Calculated properties

* gaseous Nb(O)Me, name: methyloxoniobium: G0W0@ωB97X-D3(BJ)//ωB97X-D3(BJ) (remark: not checked against measurements) ionisation energy of occupied level 7, counted from the highest, degenerate levels grouped 13.8 eV, ionisation energy of occupied level 8, counted from the highest, degenerate levels grouped 21.5 eV, ionisation energy of occupied level 9, counted from the highest, degenerate levels grouped 26.7 eV
* gaseous Co(CO)(NO)(N2), name: carbonyl(dinitrogen)(nitrosyl)cobalt: G0W0@ωB97X-D3(BJ)//ωB97X-D3(BJ) (remark: not checked against measurements; spin-contaminated) ionisation energy of occupied level 7, counted from the highest, degenerate levels grouped 9.5 eV, ionisation energy of occupied level 8, counted from the highest, degenerate levels grouped 10.1 eV, ionisation energy of occupied level 9, counted from the highest, degenerate levels grouped 14.3 eV, ionisation energy of occupied level 10, counted from the highest, degenerate levels grouped 14.4 eV, ionisation energy of occupied level 11, counted from the highest, degenerate levels grouped 15.4 eV, ionisation energy of occupied level 12, counted from the highest, degenerate levels grouped 15.5 eV